Simulation summary

When Sc_Si in α-quartz SiO2 (charge 0, spin 1/2, about C1 symmetry, nucleus: Sc with 4 O at 1.89 to 2.11 Å, part of the defect, 2.11 Å from the atom with the most spin) is calculated with PBEsol on HSE06 geometries (remark: transition-metal guests' couplings missed their lab check; HSE06, which gave the structure, may spread the hole too far), the scandium-45 isotropic hyperfine constant is -18.9 MHz and the axial ⁴⁵Sc HFC parameter b (A_∥ = A_iso + 2b) is 0.01 MHz.